DFT results

1. Nb2Ta2SeS3Te4, isolated sheet: PET-OMAD-S (machine-learned potential) mixing energy relative to isostructural TaNbSe2Te2 and TaNbS2Te2 sheets -0.045 meV per atom
2. MoNbN2 (space group Imm2): RPBE electronic DOS in a window of about ±0.4 eV centered on the Fermi energy 0.404 states/eV per atom
3. In3AlSc6N10 (space group Pm): PET-MAD-S 1.6 (machine-learned potential) polycrystalline shear wave velocity 4.792 km/s, Debye temperature derived from elastic moduli 703.0 K
4. SnZnO3 (space group C2/m): GGA-PBEsol (remark: doubtful: it includes the strain energy of another functional's geometry) enthalpy of formation -1.55 eV/atom